Within r²SCAN, Ti3Pt3ZnSb2 (Cc) is found to have an energy of formation of -0.86 eV/atom.

CrV7O8 (C2/m) was studied in r²SCAN+U, where its energy of formation equals -2.05 eV/atom.

Within r²SCAN, MnCoPt2 (P4/mmm) is found to have an energy of formation of -0.43 eV/atom.

Within r²SCAN, Hf5C4 (P-3m1) (no spin) is found to have an energy of formation of -0.98 eV/atom.

Li3IrO4 (P-1) was studied in r²SCAN, where its energy of formation equals -1.63 eV/atom.

Within r²SCAN+U, NaLaNiRuO6 (Pc) is found to have an energy of formation of -1.96 eV/atom.

Within r²SCAN+rVV10, Ba2(C2O4)F2 (C2/m) is found to have an energy of formation of -2.66 eV/atom.

Pb5CuF12 (C2/m) was studied in r²SCAN, where its energy of formation equals -2.43 eV/atom.

TlPS3 (Immm) was studied in r²SCAN+rVV10, where its energy of formation equals -0.42 eV/atom.

Within r²SCAN+D4, PCl4 (Cm) is found to have an energy of formation of -0.76 eV/atom.

O3-NaScO2 (R-3m) was studied in HSE06, where its energy of formation equals -2.97 eV/atom.

Within r²SCAN+rVV10, KMo3S3 (P6_3/m) is found to have an energy of formation of -0.94 eV/atom.

Within GGA-PBE, Cs2PbVI6 (P2_1/c) is found to have an energy of formation of -0.94 eV/atom.

Within GGA-PBE, TmLuPtAu (F-43m) is found to have an energy of formation of -1.05 eV/atom.

EuRh2Be3 (P6/mmm) was studied in GGA-PBE, where its energy of formation equals -0.42 eV/atom.

Within r²SCAN+rVV10, RbLuMgF6 (F-43m) is found to have an energy of formation of -3.90 eV/atom.

Cs2CoF6 (Fm-3m) was studied in r²SCAN+U, where its energy of formation equals -2.52 eV/atom.

Ba2La2Co4O11 (Pmmm) was studied in r²SCAN+U, where its energy of formation equals -2.31 eV/atom.

K2MnBr6 (I4/m) was studied in r²SCAN, where its energy of formation equals -1.35 eV/atom.

Within r²SCAN+U, UO2Cl2 (C2/m) is found to have an energy of formation of -2.50 eV/atom. In experiments on UO2Cl2 (Pnma), the formation enthalpy is -1243.2 kJ/mol (powder, 298.15 K, solution calorimetry).

Y3Pt2HgIn3 (P-62m) was studied in r²SCAN, where its energy of formation equals -0.93 eV/atom.

LaPtBe4 (P-6m2) was studied in r²SCAN, where its energy of formation equals -0.23 eV/atom.

Within r²SCAN, NaMn2AsTe (P4mm) is found to have an energy of formation of -0.65 eV/atom.

Within r²SCAN+U, rubidium tetrafluoroferrate(III) (RbFeF4) (I-42m) is found to have an energy of formation of -2.69 eV/atom.

Lu2Pt2Pb (P4/mbm) was studied in GGA-PBE, where its energy of formation equals -0.99 eV/atom.

NdPdAg4As2 (P21/m) was studied in r²SCAN, where its energy of formation equals -0.49 eV/atom.

Within r²SCAN+rVV10, ZrFe4P2 (P4_2/mnm) is found to have an energy of formation of -0.64 eV/atom.

Within r²SCAN, NiVS2 (P2/c) is found to have an energy of formation of -0.88 eV/atom.

La2BiO2 (I4/mmm) was studied in r²SCAN+rVV10, where its energy of formation equals -2.96 eV/atom.

Li2PtPb (F-43m) was studied in r²SCAN, where its energy of formation equals -0.52 eV/atom.

KBaFe2O3N (P-1) was studied in r²SCAN, where its energy of formation equals -1.61 eV/atom.

CsBaAg4 (P6/mmm) (no spin) was studied in r²SCAN, where its energy of formation equals -0.10 eV/atom.